Compound  System  Functional  Quadrupolar coupling constant C_Q for nitrogen-14 [MHz]  ∫(ρ↑ − ρ↓) dV over the atom's Voronoi cell [electrons]
wurtzite aluminum nitride  Al-site Li neighboring Al-site Si (LiAl–SiAl), charge 0, spin 1/2, about C1 symmetry, nucleus: N with 4 Al at 1.89 to 1.90 Å, 2.88 Å from the atom with the most spin  r2SCAN on HSE06 geometries  0.28  0.045